Simulation summary

monoclinic AsSb2P3 (Cm) | r2SCAN+D3(BJ) | heat of formation 0.10 eV atom⁻¹